DFT results

compound	space group	functional	frequency ω of the strongest infrared-active mode [1/cm]	intensity of the strongest infrared line [km/mol]	ΣI_IR [km/mol]	frequency of the highest polar LO mode [1/cm]
BaAg₂S₂ (barium silver sulfide)	I4₁/amd, #141	r2SCAN+rVV10 and r2SCAN	198	389	938	357
CaSiAs₂	I-42d, #122	r2SCAN	413	567	1537	438
SrLa₂O₄ (strontium lanthanum oxide)	Fd-3m, #227	r2SCAN	206	3746	5478	502
potassium dichromate(VI) (K₂Cr₂O₇)	C2/c, #15	r2SCAN	787	1494	4502	1046
Sr5(BO3)3Br	C2221	r2SCAN	1195	2846	11558	1354
lanthanum zirconate (La₂Zr₂O₇)	C2/m, #12	r2SCAN	500	2548	12121	832
Ba₂TeSe₂	I4/mmm, #139	r2SCAN+rVV10 and r2SCAN	116	660	1223	190
Zn2FeWO6	P1	r2SCAN+U and HSE06	382	1233	10165	837
Zn2GeSiN4	P21	r2SCAN	650	884	7626	951
Sr₁₀O(PO₄)₆	P3, #143	r2SCAN	1010	4560	23664	1111
AgZnFeF₆ (silver zinc iron fluoride)	P-31c, #163	r2SCAN+U and HSE06	357	634	2256	544
AgCNH₂S₂	I-42d, #122	r2SCAN	3446	1470	4752	3457
SbO(AsO₄)	P2₁2₁2₁, #19	r2SCAN	799	945	4889	959
BaFeN₂ (barium iron nitride)	Cmce, #64	r2SCAN and HSE06	755	1205	3359	816
MgZn₄O₅ (magnesium zinc oxide)	P3m1, #156	r2SCAN	397	1605	5064	648
potassium trithionate (K₂S₃O₆)	Pnma, #62	r2SCAN	1228	831	3959	1271
V4O7F5	P1	r2SCAN+U and HSE06	691	3097	21529	1057
barium lanthanum indate (BaLaInO₄)	P2₁/c, #14	r2SCAN	263	1287	5559	647
CuV(PO₄)₂	P2₁/m, #11	r2SCAN and HSE06	838	2731	13460	1266
CaScO(AsO4)	C2/c	r2SCAN	521	1481	6487	889
CuZrNS	R-3m, #166	r2SCAN	474	2625	4547	654
SrAl₂SiO₆	C2/c, #15	r2SCAN	831	982	6569	1138
Ag₂SnSiTe₄	Fmm2, #42	r2SCAN+rVV10 and r2SCAN	106	559	1762	363
marcasite lithium superoxide	-	r2SCAN and HSE06	362	256	655	577
Ca₄Si₂O₇F₂	P2₁/c, #14	r2SCAN	969	1435	8489	1075
MgCdZn₂S₄ (magnesium cadmium zinc sulfide)	I-42m, #121	r2SCAN	267	1066	2425	401
Y4Al4O11	Pm	r2SCAN	431	2065	17889	750
CuScAs₂O₇	C2, #5	r2SCAN	792	1513	8379	987
Dy₃NiGaS₇ (dysprosium nickel gallium sulfide)	P6₃, #173	r2SCAN and HSE06	210	1522	4881	406
Cu₂Ga₂Te₃S	C2, #5	r2SCAN+rVV10 and r2SCAN	309	511	1367	329
BaSc₂(P₂O₇)₂	P-1, #2	r2SCAN	932	2340	18254	1271
germanium(IV) nitride (Ge₃N₄)	I-43d, #220	r2SCAN	710	6408	7405	884